DFT results

compound  symmetry  system  functional  remark  result  measured
orthorhombic PdB  Cmcm, no. 63  lattice parameters set to NiB values  r2SCAN  -  average nearest-neighbor distance 1.922 Å; average distance from the Pd site to its 7 nearest neighbors 2.153 Å  -
Mg2La3Sn  Cmmm  -  optB88-vdW  -  D(E) averaged from about 0.2 eV below to about 0.2 eV above EF 0.938 states/eV per atom  -
triclinic Be₂Zn₃CdSeS₃Te₂  P1, no. 1  -  r2SCAN  -  mean atomic volume 21.8 Å^3/atom  -
Be3ZnSe4  P-43m  -  r2SCAN  -  mean atomic volume 18.6 Å^3/atom  -
cubic Cd₃Sn  Pm3̄m, no. 221  -  r2SCAN  -  arithmetic mean of the Voigt and Reuss shear moduli 4.86 GPa; Young's modulus (Voigt–Reuss–Hill average) 14.15 GPa; isotropically averaged Drude plasma energy 9.444 eV; direction-averaged ρλ 7.844 10⁻¹⁶ Ω m²; isotropic Poisson ratio (VRH) 0.455; longitudinal wave velocity of the polycrystalline aggregate 2.693 km s⁻¹  -
rhombohedral Rh₄SbAs₃Se₄  R3, no. 146  -  PBEsol  -  mean atomic volume 17.9 Å^3/atom  -
PtNi2Al  I-4m2  -  AM05  -  theoretical Eg 0.00 eV  -
trigonal GeO₂ (germanium(IV) oxide)  P3̄m1, no. 164  -  AFQMC  -  cohesive energy 4.869 eV/atom  GeO2 (phase not stated): cohesive energy 5.01 eV per atom (heats of formation)
β-niobium subnitride  -  -  HSE06  -  theoretical Eg 0.00 eV  Nb2N (phase not stated): band gap 0 eV (a metal, no gap)
orthorhombic W₂V₂CN₃  Cmmm, no. 65  lattice parameters set to Ti₂V₂CN₃ values  HSE06  -  D(E) averaged from about 0.2 eV below to about 0.2 eV above EF 0.493 states/eV per atom  -
hexagonal MoNiSn  P6₃/mmc, no. 194  -  PBEsol  -  D(E) averaged from about 0.2 eV below to about 0.2 eV above EF 1.217 states/eV per atom; arithmetic mean of the Voigt and Reuss shear moduli 74.80 GPa; Young's modulus (Voigt–Reuss–Hill average) 199.2 GPa; elastic stiffness constant C11 295.9 GPa; elastic stiffness constant C12 169.1 GPa; elastic stiffness constant C13 128.0 GPa  -
hexagonal LaCu₂Al  P6₃/mmc, no. 194  -  MS0  -  formation energy -0.36 eV/atom  -
trigonal Cd₂Al₂Se₃Te₂  P3̄m1, no. 164  -  r2SCAN+D3(BJ)  -  minimum optical phonon frequency ω_min at the Γ point (imaginary modes negative) 28.63 1/cm  -
PbSe2  Pa-3  -  PBEsol  without LO-TO splitting  highest Γ-point phonon frequency 264 1/cm  -
rhombohedral K₂MgGeCl₆  R3̄, no. 148  -  r2SCAN  doubtful  effective mass of electrons 0.56 m₀  -
tetragonal Rb₂Ca₂SbBi  P4mm, no. 99  -  HSE06  without LO-TO splitting  highest Γ-point phonon frequency 192 1/cm  -